First-principles data

formula, functional, remark, result
defect chalcopyrite ZnAl2Te4(100)/PbFCl-type CaHBr(001) interface, r²SCAN+rVV10, -, work of separation 0.10 J/m2; shortest interfacial contact distance 3.71 Å; interfacial dipole shift -0.02 eV
rhombohedral Ga2O3(01-12)/orthorhombic PtF4(100) interface, r²SCAN+rVV10, -, work of separation 1.19 J/m2; shortest interfacial contact distance 1.92 Å; interfacial dipole shift -3.95 eV
Fddd Sc2Se3(001) on P-3m1 SnS2(0001), r²SCAN+rVV10, -, work of separation 0.29 J/m2; shortest interfacial contact distance 3.01 Å; interfacial dipole shift -0.03 eV
Au(111)/rhombohedral trifluoride-structured AlF3(10−10), r²SCAN+rVV10, this method failed a lab check: a work of adhesion's change between two substrates, work of separation 0.20 J/m2; adhesion energy Wad (capped at twice the metal's surface energy) 0.20 J/m2; wetting angle 147 degrees
orthorhombic NbB(111)/monoclinic Hf2Te(001) interface, r²SCAN+rVV10, -, work of separation 2.29 J/m2; shortest interfacial contact distance 2.27 Å; contact potential difference Φ(film) − Φ(substrate) 0.82 eV
orthorhombic TiSi(001)/monoclinic Ga2O3(100) interface, r²SCAN+rVV10, this method failed a lab check: work of separation, work of separation 0.95 J/m2
trigonal ZrSe2(0001)/rock-salt LiF(100) interface, r²SCAN+rVV10, -, work of separation 0.23 J/m2; shortest interfacial contact distance 3.27 Å; interfacial dipole shift 0.23 eV
tetragonal MgF2(100)/rhombohedral LiNbO3(11-20) interface, r²SCAN+rVV10, -, work of separation 1.77 J/m2; shortest interfacial contact distance 1.82 Å; interfacial dipole shift 0.62 eV